compound; symmetry; case; method; remark; result
Ti2AlN; P63/mmc; -; r2SCAN + Boltzmann transport with electron-phonon scattering; this method missed its lab check; "ρ_ph along the a axis at 295 K 15.8 μΩ-cm; phonon-limited electrical resistivity along c at 295 K 23.8 μΩ-cm; phonon-limited resistivity 3/Tr(σ) at 295 K 17.8 μΩ-cm; phonon-limited electron mean free path at 295 K, calculated as ρλ divided by the phonon-limited resistivity 7.72 nm"
CsCl-type CaPd; Pm3̄m; -; r2SCAN + Boltzmann transport with electron-phonon scattering; this method missed its lab check; "phonon-limited electrical resistivity at 295 K 7.09 μΩ-cm; phonon-limited electron mean free path at 295 K, calculated as ρλ divided by the phonon-limited resistivity 24.1 nm"
rhenium nitride Re₃N; P6̄m2; -; RPBE + Boltzmann transport; the same calculation in r2SCAN missed its lab check; "ρ_ph along the a axis at 295 K 18.2 μΩ-cm; phonon-limited electrical resistivity along c at 295 K 11.4 μΩ-cm; ρ_ph,avg at 295 K (average over directions) 15.2 μΩ-cm"
D022 Al₃Ta; I4/mmm; D0_22 structure; PBEsol + Boltzmann transport; the same calculation in r2SCAN missed its lab check; "ρ_ph along the a axis at 295 K 23.4 μΩ-cm; phonon-limited electrical resistivity along c at 295 K 23.1 μΩ-cm; ρ_ph,avg at 295 K (average over directions) 23.3 μΩ-cm"
CsCl-type ZrOs; -; -; PBEsol + Boltzmann transport with electron-phonon scattering; the same calculation in r2SCAN missed its lab check; "phonon-limited electrical resistivity at 295 K 3.95 μΩ-cm; phonon-limited electron mean free path at 295 K, calculated as ρλ divided by the phonon-limited resistivity 42.4 nm"
HfMo2; Fd-3m; -; PBEsol + Boltzmann transport; the same calculation in r2SCAN missed its lab check; "phonon-limited electrical resistivity at 295 K 11.8 μΩ-cm; phonon-limited electrical resistivity at 373 K 15.3 μΩ-cm; phonon-limited electrical resistivity at 673 K 28.6 μΩ-cm"
B2 YIn; -; -; RPBE + Boltzmann transport with electron-phonon scattering; the same calculation in r2SCAN missed its lab check; "phonon-limited electrical resistivity at 295 K 28.4 μΩ-cm; phonon-limited electron mean free path at 295 K, calculated as ρλ divided by the phonon-limited resistivity 7.19 nm"
ruthenium silicide Ru₂Si; Pnma; -; PBEsol + Boltzmann transport; "the same calculation in r2SCAN missed its lab check; the mean free path is too short for Boltzmann transport to be reliable"; "ρ_ph along the a axis at 295 K 48.7 μΩ-cm; b-axis phonon-limited resistivity at 295 K 24.1 μΩ-cm; phonon-limited electrical resistivity along c at 295 K 42.5 μΩ-cm; ρ_ph,avg at 295 K (average over directions) 35.1 μΩ-cm"